Computed values

crystal	symmetry	case	theory	relaxed interlayer spacing (layers 1 and 2 from the top) [Å]	relaxed interlayer spacing (layers 2 and 3 from the top) [Å]	relaxed interlayer spacing (layers 3 and 4 from the top) [Å]
platinum dialuminide (PtAl2)	Fm-3m	free-standing 2.92 nm thick (110) film, thickness of 14 atomic planes	r2SCAN	1.989	2.082	2.086